Calculated properties

## F on N's site with added H near the interface of Al2O3 on GaN(0001), Al2O3/GaN interface 1, gallium-polar (0001) orientation of the GaN, 4.7 Å into the GaN
r2SCAN results
remark: one site in one model; not checked against measurements
energy change upon passivation, with atoms supplied by or released as H2 molecules and the Fermi energy at the center of the GaN bandgap (negative when exothermic): 0.56 eV

## an O vacancy with added H near the interface of amorphous SiO2 on amorphous InGaZnO4 (model 2), 1.2 Å into the amorphous InGaZnO4 from interface 1
HISS results
remark: one site in one model; the defect moves or rebonds away from this site; a lower state of another sort isn't counted; an unsure charge correction; a lower structure may be missing; the passivant doesn't stay bonded at the defect; its depth differs with its charge; not checked against measurements
DFT reaction energy of passivation against H2 molecules, E_F at mid-gap in amorphous InGaZnO4 (negative values exothermic): -1.64 eV

## (V_O + H) near the interface of β-Ga2O3(-201) with overlying amorphous Al2O3, within non-crystalline Al2O3, 0.7 Å from interface no. 2
r2SCAN results
remark: one site in one model; a lower structure may be missing; the passivant doesn't stay bonded at the defect; its depth differs with its charge; not checked against measurements
passivation reaction energy (negative if exothermic) exchanging atoms with H2 molecules (Fermi level at mid-gap of β-Ga2O3): -1.70 eV

## Ge-site N complexed with H in the vicinity of the Ge(001)–GeO2 interface, distance from interface 1 into the Ge: 4.0 Å
r2SCAN results
remark: one site in one model; not checked against measurements
passivation energy relative to H2 molecules (negative if exothermic) with the Fermi level at Ge midgap: -0.57 eV

## a regular Si-Si bond with added 2 H near the interface of SiO2 on Si0.5Ge0.5(001) strained to Si, 1.6 Å into the Si0.5Ge0.5 from interface 1
r2SCAN results
remark: one site in one model; includes a wider rearrangement of the stack; its depth differs with its charge; not checked against measurements
energy change upon passivation, with atoms supplied by or released as H2 molecules and the Fermi energy at the center of the Si0.5Ge0.5 bandgap (negative when exothermic): 0.12 eV

## Si dangling bond with three N back-bonds plus an added H atom near the interface between Si3N4 and the polar faces of Al0.25Ga0.75N, depth 5.1 Å in a-Si3N4 from interface 2 with the N face (000-1) of Al0.25Ga0.75N
HISS results
remark: one site in one model; a lower structure may be missing; not checked against measurements
energy change upon passivation, with atoms supplied by or released as H2 molecules and the Fermi energy at the center of the Al0.25Ga0.75N bandgap (negative when exothermic): -1.83 eV

## P on Si's site with added H near the interface of SiO2 on the polar faces of 4H-SiC, 0.8 Å into the 4H-SiC from interface 1, the Si face, (0001), of 4H-SiC against SiO2
HSE06 results
remark: one site in one model; not checked against measurements
passivation energy (negative if exothermic) relative to molecular H2, for E_F at the 4H-SiC mid-gap: -0.08 eV

## H-decorated O vacancy near the interface of amorphous ZrO2 on amorphous Al2O3, within non-crystalline Al2O3, 5.2 Å from interface no. 1
HSE06 results
remark: one site in one model; a nearby site is lower; a lower state of another sort isn't counted; a lower structure may be missing; the passivant doesn't stay bonded at the defect; includes a wider rearrangement of the stack; its depth differs with its charge; not checked against measurements
DFT reaction energy of passivation against H2 molecules, E_F at mid-gap in amorphous ZrO2 (negative values exothermic): -1.99 eV

## N on As's site with added H near the interface of Al2O3 on As-terminated In0.5Ga0.5As(001), 3.8 Å into the In0.5Ga0.5As from interface 1, the upper As-terminated (001) face of In0.5Ga0.5As against Al2O3
HISS results
remark: one site in one model; not checked against measurements
energy change upon passivation, with atoms supplied by or released as H2 molecules and the Fermi energy at the center of the In0.5Ga0.5As bandgap (negative when exothermic): -0.92 eV

## Si-site B complexed with H in the vicinity of the Si(001)–Si4O5N2 interface, distance from interface 1 into the Si: 1.1 Å
r2SCAN results
remark: one site in one model; not checked against measurements
passivation energy relative to H2 molecules (negative if exothermic) with the Fermi level at Si midgap: -1.00 eV

## an O vacancy with added 2 H near the interface of amorphous SiO2 on β-Ga2O3(-201), 1.0 Å into the β-Ga2O3 from interface 1
HSE06 results
remark: one site in one model; the passivant doesn't stay bonded at the defect; its depth differs with its charge; not checked against measurements
passivation reaction energy (negative if exothermic) exchanging atoms with H2 molecules (Fermi level at mid-gap of β-Ga2O3): -2.56 eV

## an N dangling bond (backed by two Si and one Ga) with added H near the interface of Si3N4 on the polar faces of GaN, 1.1 Å into the amorphous Si3N4 from interface 1, the Ga face, (0001), of GaN against Si3N4
HSE06 results
remark: one site in one model; a lower structure may be missing; not checked against measurements
energy change upon passivation, with atoms supplied by or released as H2 molecules and the Fermi energy at the center of the GaN bandgap (negative when exothermic): -1.87 eV

## an O vacancy with added H near the interface of amorphous Hf0.5Zr0.5O2 on amorphous SiO2, 0.3 Å into the amorphous Hf0.5Zr0.5O2 from interface 1
r2SCAN results
remark: one site in one model; a lower structure may be missing; not checked against measurements
DFT reaction energy of passivation against H2 molecules, E_F at mid-gap in amorphous Hf0.5Zr0.5O2 (negative values exothermic): -0.63 eV

## an O vacancy with added H near the interface of amorphous Al2O3 on amorphous In3GaZn2O8, 5.2 Å into the amorphous Al2O3 from interface 1
r2SCAN results
remark: one site in one model; the defect moves or rebonds away from this site; a lower state of another sort isn't counted; a lower structure may be missing; the passivant doesn't stay bonded at the defect; includes a wider rearrangement of the stack; not checked against measurements
DFT reaction energy of passivation against H2 molecules, E_F at mid-gap in amorphous In3GaZn2O8 (negative values exothermic): -1.64 eV

## lanthanum on the aluminum site with added hydrogen near the interface of a-Al2O3 on a-InGaZnO4, within non-crystalline Al2O3, 1.1 Å from interface no. 1
r2SCAN results
remark: one site in one model; includes a wider rearrangement of the stack; not checked against measurements
DFT reaction energy of passivation against H2 molecules, E_F at mid-gap in amorphous InGaZnO4 (negative values exothermic): -1.65 eV

## V_O–H complex near the a-HfO2/a-SiO2 interface, model 2, within non-crystalline HfO2, 0.3 Å from interface no. 1
r2SCAN results
remark: one site in one model; a lower structure may be missing; not checked against measurements
DFT reaction energy of passivation against H2 molecules, E_F at mid-gap in amorphous HfO2 (negative values exothermic): -0.46 eV